DFT results

gas-phase reaction InH2(OMe) → InH3 + HCHO
functional: ωB97M-V//PBE0-D3(BJ) in PySCF
remark: not checked against measurements
one-step activation enthalpy at 298 K: 120.8 kJ mol⁻¹

gas-phase reaction Y(OEt)3 → YH(OEt)2 + MeCHO
functional: ωB97M(2)//PBE0-D3(BJ)
remark: not checked against measurements; the saddle lies below the separated products
one-step activation enthalpy at 298 K: 144.6 kJ mol⁻¹